crystal & symmetry & system & functional & result \\
\hline
LuFe$_4$Hf$_3$O$_{12}$ & P1 & - & r²SCAN+U & enthalpy of formation -2.83 eV atom⁻¹ \\
Cs3Fe4S6 & C2/m & - & r2SCAN & density 4.01 g cm⁻³; signed distance to the hull of all other phases (positive above) 28 meV atom⁻¹; E$_{coh}$ 3.94 eV atom⁻¹ \\
NaCrSe$_2$ & R$\bar{3}$m & - & PBE & density 4.58 g cm⁻³; signed distance to the hull of all other phases (positive above) -50 meV atom⁻¹; E$_{coh}$ 3.42 eV atom⁻¹ \\
ScHfSe$_4$ & P2/m & - & r²SCAN+rVV10 & calculated band gap E$_g$ 0.00 eV \\
Cs$_2$K$_2$Ti$_3$F$_{12}$ & R$\bar{3}$m & - & r²SCAN+U & enthalpy of formation -3.24 eV atom⁻¹ \\
EuTa$_2$Os$_4$Si$_2$ & I4/mmm & - & r2SCAN & net magnetic moment μ 0.00 μB/atom \\
Hf$_3$Sn$_2$Se$_8$ & R$\bar{3}$m & - & r²SCAN+rVV10 & net magnetic moment μ 0.00 μB/atom \\
KTl$_2$AsCl$_6$ & C2/m & - & r²SCAN+rVV10 & atomic volume 30.0 Å^3/atom \\
Mn$_3$Sn & P6$_3$/mmc & - & PBE & enthalpy of formation 0.13 eV atom⁻¹ \\
BaSrMn2O6 & P63/mmc & - & PBEsol+DMFT at 600 K, paramagnetic & largest DMFT instantaneous on-site magnetic moment (z component) 3.14 μ_B; largest long-time local moment (z component, paramagnetic DMFT) 2.9 μ_B; calculated energy gap of the paramagnetic state from dynamical mean-field theory 1.8 eV \\
ScHf$_3$N$_5$ & Cm & - & an optimally tuned hybrid (PBE-based, with a spin-orbit correction) & calculated optimally tuned hybrid-functional separation between the lowest direct gap and the fundamental gap 0.24 eV \\
FeAsTe & P2$_1$/c & spin-restricted & r2SCAN & enthalpy of formation -0.12 eV atom⁻¹ \\